orthorhombic Cs2PtCl3F3 (Fmm2), neutral Cl-on-Pt antisite defect, 36-atom cell, chemical potentials of the pure elements by r2SCAN+rVV10 (remark: doubtful: it includes the strain energy of another functional's geometry) -> defect formation energy 5.6 eV
cubic AlSb (aluminum antimonide) (F-43m), neutral Sb vacancy, 32-site supercell, μ_Al at the Al-rich limit by PET-OMat-S (machine-learned potential) -> defect formation energy 3.0 eV
ZnCd3Te4 (P-43m), neutral Li interstitial, 32-atom cell, from the pure elements by PBE+D3 (remark: doubtful: it includes the strain energy of another functional's geometry) -> defect formation energy 0.3 eV
GaAlP2 (P-4m2), neutral Al-on-Ga antisite, 32-atom cell, from the pure elements by GGA-PBE -> defect formation energy -0.4 eV